{"formula": "the aqueous equilibrium [Hf(H3SiO4)(OH)5]²⁻ + H4SiO4 ⇌ [Hf(H3SiO4)2(OH)4]²⁻ + H2O", "case": "ligand, in any protonation state: silicate", "xc": "ωB97M-V/C-PCM//B3LYP-D4 with no outer waters", "remark": "not checked against measurements, and ωB97M-V/SMD's mean absolute error on binding constants is 9.3 log units", "log K value for the reaction at 25 °C": 8.5}
{"formula": "reaction [Sb(H₂PO₄)(OH)₂(H₂O)₂] + H₃PO₄ ⇌ [Sb(H₂PO₄)₂(OH)(H₂O)] + 2 H₂O in aqueous solution", "case": "ligand, in any protonation state: phosphate", "xc": "r²SCAN-D4/SMD//B3LYP-D4 with 12 explicit outer waters", "remark": "not checked against measurements, and ωB97M-V/SMD's mean absolute error on binding constants is 2.5 log units", "log K value for the reaction at 25 °C": 1.5}
{"formula": "reaction [Hf(OH)₄(H₂O)₂] + C₅H₉NO₄ ⇌ [Hf(C₅H₇NO₄)(OH)₂(H₂O)₂] + 2 H₂O in aqueous solution", "case": "ligand, in any protonation state: L-glutamate", "xc": "ωB97M-V/SMD//B3LYP-D4 with no outer waters", "remark": "not checked against measurements, and ωB97M-V/SMD's mean absolute error on binding constants is 9.3 log units", "log K value for the reaction at 25 °C": 9.5, "standard Gibbs energy of reaction (ΔrG°) at 25 °C [kJ/mol]": -54.1}
{"formula": "formation of [Sb(C₆H₅O₇)(OH)₃]⁻ and 3 H₂O from [Sb(OH)₆]⁻ and C₆H₈O₇ in water", "case": "ligand, in any protonation state: citrate", "xc": "ωB97M-V/SMD//B3LYP-D4 with no outer waters", "remark": "not checked against measurements, and ωB97M-V/SMD's mean absolute error on binding constants is 9.3 log units", "log K value for the reaction at 25 °C": 10.9, "standard Gibbs energy of reaction (ΔrG°) at 25 °C [kJ/mol]": -62.0}
{"formula": "the aqueous equilibrium [Sb(OH)6]⁻ + C3H4O4 ⇌ [Sb(C3H2O4)(OH)4]⁻ + 2 H2O", "case": "ligand, in any protonation state: malonate", "xc": "ωB97M-V/C-PCM//B3LYP-D4 with no outer waters", "remark": "not checked against measurements, and ωB97M-V/SMD's mean absolute error on binding constants is 9.3 log units", "log K value for the reaction at 25 °C": 6.2}
{"formula": "the aqueous equilibrium [Zr(OH)4(H2O)2] + C4H6O5 ⇌ [Zr(C4H4O5)(OH)2(H2O)2] + 2 H2O", "case": "ligand, in any protonation state: L-malate", "xc": "DLPNO-CCSD(T)/CBS//B3LYP-D4 plus ωB97M-V/SMD solvation with no outer waters", "remark": "not checked against measurements, and ωB97M-V/SMD's mean absolute error on binding constants is 9.3 log units", "log K value for the reaction at 25 °C": 10.6}
{"formula": "the aqueous equilibrium [TaO(OH)3(H2O)2] + C6H13NO4 ⇌ [Ta(C6H10NO4)(OH)2(H2O)] + 3 H2O", "case": "ligand, in any protonation state: bicinate", "xc": "ωB97M-V/C-PCM//B3LYP-D4 with no outer waters", "remark": "not checked against measurements, and ωB97M-V/SMD's mean absolute error on binding constants is 9.3 log units", "log K value for the reaction at 25 °C": 16.1}
{"formula": "the aqueous equilibrium [Ge(C3H2O4)(OH)3(H2O)]⁻ + C3H4O4 ⇌ [Ge(C3H2O4)2(OH)(H2O)]⁻ + 2 H2O", "case": "ligand, in any protonation state: malonate", "xc": "LC-ωPBE-D3(BJ)/SMD//B3LYP-D4 with no outer waters", "remark": "not checked against measurements, and ωB97M-V/SMD's mean absolute error on binding constants is 9.3 log units", "log K value for the reaction at 25 °C": 7.0}
{"formula": "the aqueous equilibrium [Sn(SO4)(OH)2(H2O)3] + HSO4⁻ + H⁺ ⇌ [Sn(HSO4)(SO4)(OH)(H2O)3] + H2O", "case": "ligand, in any protonation state: sulfate", "xc": "ωB97M-V/SMD//B3LYP-D4 with no outer waters and a literature proton hydration energy", "remark": "not checked against measurements, and ωB97M-V/SMD's mean absolute error on binding constants is 9.3 log units", "log K value for the reaction at 25 °C": -4.8, "standard Gibbs energy of reaction (ΔrG°) at 25 °C [kJ/mol]": 27.5}
{"formula": "formation of [Ge(C₂O₄)₂(OH)(H₂O)]⁻ and 2 H₂O from [Ge(C₂O₄)(OH)₃(H₂O)]⁻ and C₂H₂O₄ in water", "case": "ligand, in any protonation state: oxalate", "xc": "ωB97M-V/SMD//B3LYP-D4 with 12 explicit outer waters", "remark": "not checked against measurements, and ωB97M-V/SMD's mean absolute error on binding constants is 2.5 log units", "log K value for the reaction at 25 °C": 5.1, "standard Gibbs energy of reaction (ΔrG°) at 25 °C [kJ/mol]": -29.1}
{"formula": "the aqueous equilibrium [MoO2(C6H5O2)2] + C6H6O2 ⇌ [MoO(C6H4O2)(C6H5O2)2] + H2O", "case": "ligand, in any protonation state: catecholate", "xc": "ωB97M-V/SMD//B3LYP-D4 with no outer waters", "remark": "not checked against measurements, and ωB97M-V/SMD's mean absolute error on binding constants is 9.3 log units", "log K value for the reaction at 25 °C": -2.9, "standard Gibbs energy of reaction (ΔrG°) at 25 °C [kJ/mol]": 16.5}
{"formula": "reaction [Hf(OH)₄(H₂O)₂] + C₉H₇NO ⇌ [Hf(C₉H₆NO)(OH)₃(H₂O)] + 2 H₂O in aqueous solution", "case": "ligand, in any protonation state: 8-hydroxyquinolinate", "xc": "r²SCAN-D4/SMD//B3LYP-D4 with no outer waters", "remark": "not checked against measurements, and ωB97M-V/SMD's mean absolute error on binding constants is 9.3 log units", "log K value for the reaction at 25 °C": 7.1}
{"formula": "the aqueous equilibrium [Zr(OH)4(H2O)2] + C4H6O4 ⇌ [Zr(C4H4O4)(OH)2(H2O)2] + 2 H2O", "case": "ligand, in any protonation state: succinate", "xc": "ωB97M-V/SMD//B3LYP-D4 with no outer waters", "remark": "not checked against measurements, and ωB97M-V/SMD's mean absolute error on binding constants is 9.3 log units", "log K value for the reaction at 25 °C": 6.8, "standard Gibbs energy of reaction (ΔrG°) at 25 °C [kJ/mol]": -38.7}
{"formula": "formation of [Sb(C₂H₃O₂)(OH)₅]⁻ and H₂O from [Sb(OH)₆]⁻ and C₂H₄O₂ in aqueous media", "case": "ligand, in any protonation state: acetate", "xc": "ωB97M-V/C-PCM//B3LYP-D4 with no outer waters", "remark": "not checked against measurements, and ωB97M-V/SMD's mean absolute error on binding constants is 9.3 log units", "log K value for the reaction at 25 °C": 1.3}
{"formula": "reaction [Sb(C₂H₄NO₂)(OH)₂(H₂O)] + C₂H₅NO₂ ⇌ [Sb(C₂H₄NO₂)₂(OH)(H₂O)] + H₂O in aqueous solution", "case": "ligand, in any protonation state: glycinate", "xc": "ωB97M-V/C-PCM//B3LYP-D4 with no outer waters", "remark": "not checked against measurements, and ωB97M-V/SMD's mean absolute error on binding constants is 9.3 log units", "log K value for the reaction at 25 °C": 0.5}
{"formula": "formation of [Ge(C₄H₃O₅)(OH)₃]²⁻ and 3 H₂O from [Ge(OH)₆]²⁻ and C₄H₆O₅ in aqueous solution", "case": "ligand, in any protonation state: L-malate", "xc": "ωB97M-V/C-PCM//B3LYP-D4 with no outer waters", "remark": "not checked against measurements, and ωB97M-V/SMD's mean absolute error on binding constants is 9.3 log units", "log K value for the reaction at 25 °C": 29.8}
{"formula": "the aqueous equilibrium [Hf(OH)2(H2O)6]²⁺ + C2H6O2 ⇌ [Hf(C2H5O2)(OH)(H2O)6]²⁺ + H2O", "case": "ligand, in any protonation state: ethylene glycol", "xc": "ωB97M-V/SMD//B3LYP-D4 with 12 explicit outer waters", "remark": "not checked against measurements, and ωB97M-V/SMD's mean absolute error on binding constants is 2.5 log units", "log K value for the reaction at 25 °C": 0.8, "standard Gibbs energy of reaction (ΔrG°) at 25 °C [kJ/mol]": -4.5}
{"formula": "aqueous conversion of [VO(C₆H₅O₂)(OH)(H₂O)₂]⁺ and C₆H₆O₂ into [VO(C₆H₅O₂)₂(H₂O)₂]⁺ and H₂O", "case": "ligand, in any protonation state: catecholate", "xc": "LC-ωPBE-D3(BJ)/SMD//B3LYP-D4 with no outer waters", "remark": "not checked against measurements, and ωB97M-V/SMD's mean absolute error on binding constants is 9.3 log units", "log K value for the reaction at 25 °C": 0.4}
{"formula": "aqueous conversion of [VO₂(H₃PO₄)(H₂O)₃]⁺ and H₃PO₄ into [VO(H₂PO₄)(H₃PO₄)(OH)(H₂O)₂]⁺ and H₂O", "case": "ligand, in any protonation state: phosphate", "xc": "LC-ωPBE-D3(BJ)/SMD//B3LYP-D4 with no outer waters", "remark": "not checked against measurements, and ωB97M-V/SMD's mean absolute error on binding constants is 9.3 log units", "log K value for the reaction at 25 °C": 4.9}
{"formula": "the aqueous equilibrium [MoO2(C2O4)2]²⁻ + C2H2O4 ⇌ [MoO2(C2HO4)2(C2O4)]²⁻", "case": "ligand, in any protonation state: oxalate", "xc": "PBE0-D3(BJ)/SMD//B3LYP-D4 with no outer waters", "remark": "not checked against measurements, and ωB97M-V/SMD's mean absolute error on binding constants is 9.3 log units", "log K value for the reaction at 25 °C": -4.6}
{"formula": "the aqueous equilibrium [Mo(OH)4(H2O)2] + C2H4O2 ⇌ [Mo(C2H3O2)(OH)3(H2O)2] + H2O", "case": "ligand, in any protonation state: acetate", "xc": "r²SCAN-D4/SMD//B3LYP-D4 with no outer waters", "remark": "not checked against measurements, and ωB97M-V/SMD's mean absolute error on binding constants is 9.3 log units", "log K value for the reaction at 25 °C": 5.9}
{"formula": "the aqueous equilibrium [VO(OH)3] + C4H6O6 ⇌ [VO(C4H4O6)(OH)(H2O)2]", "case": "ligand, in any protonation state: L-tartrate", "xc": "ωB97M-V/C-PCM//B3LYP-D4 with no outer waters", "remark": "not checked against measurements, and ωB97M-V/SMD's mean absolute error on binding constants is 9.3 log units", "log K value for the reaction at 25 °C": -2.2}
{"formula": "[WO₂(C₂O₄)(OH)₂]²⁻ + C₂H₂O₄ ⇌ [WO₂(C₂HO₄)(C₂O₄)(OH)]²⁻ + H₂O in water", "case": "ligand, in any protonation state: oxalate", "xc": "DLPNO-CCSD(T)/CBS//B3LYP-D4 plus ωB97M-V/SMD solvation with no outer waters", "remark": "not checked against measurements, and ωB97M-V/SMD's mean absolute error on binding constants is 9.3 log units", "log K value for the reaction at 25 °C": 6.7}
{"formula": "reaction [Zr(OH)₄(H₂O)₂] + C₃H₇NO₃ ⇌ [Zr(C₃H₆NO₃)(OH)₃(H₂O)] + 2 H₂O in aqueous solution", "case": "ligand, in any protonation state: L-serinate", "xc": "DLPNO-CCSD(T)/CBS//B3LYP-D4 plus ωB97M-V/SMD solvation with no outer waters", "remark": "not checked against measurements, and ωB97M-V/SMD's mean absolute error on binding constants is 9.3 log units", "log K value for the reaction at 25 °C": 7.0}